GGA-PBEsol gives the asymmetric 27.8° grain boundary (2 -8 7)/(-10 4 1) (Σ13) in CsCl-type IrAl (remark: not checked against measurements) a grain-boundary energy γ_GB of 1.64 J/m2.
r²SCAN gives the asymmetric 26.5° grain boundary (7 -12 4)/(-13 -6 2) (Σ19) in fcc Ir (remark: not checked against measurements) a grain-boundary energy γ_GB of 2.09 J/m2.
GGA-PBEsol gives the Σ83 (735)[11-2] symmetric tilt grain boundary in fluorite CoSi2 (remark: not checked against measurements; may include another fault beside the boundary; a lower structure may exist; may depend on the cell's size) a grain-boundary energy, γ_GB of 1.132 J/m2.
GGA-PBEsol gives Σ3 [1-10] tilt ATGB in fcc Al with (771) and (113) terminating planes (remark: the same calculation in r2SCAN missed its lab check) a grain-boundary energy, γ_GB of 0.265 J/m2.
GGA-PBEsol predicts that the Σ13 (320)[001] symmetric tilt grain boundary in diamond-cubic C (remark: not checked against measurements) has a grain-boundary energy, γ_GB of 3.684 J/m2.
r²SCAN gives the Σ29 (423)[11-2] symmetric tilt grain boundary in bcc W (remark: this method missed its lab check) a grain-boundary energy γ_GB of 2.697 J/m2 and an excess volume per area, ΔV/A of 0.27 angstrom.
GGA-PBEsol gives (20-27)[1-210] symmetric tilt grain boundary in hcp Ru (remark: the same calculation in r2SCAN missed its lab check; a lower structure may exist) a grain-boundary energy, γ_GB of 1.731 J/m2.
r²SCAN gives the Σ5 (670)/(9-20)[001] asymmetric tilt grain boundary in fcc Cu (remark: this method missed its lab check) a grain-boundary energy γ_GB of 1.066 J/m2 and an excess volume per area, ΔV/A of 0.32 angstrom.